Cr6FePt5 (space group Immm) (on the lattice of Cr6FeCo5) was studied in SCAN+rVV10, where its calculated band gap equals 0.00 eV.
Within r2SCAN+D3(BJ), C6H14N2O10 (space group #2) is found to have a formation energy of -0.59 eV/atom.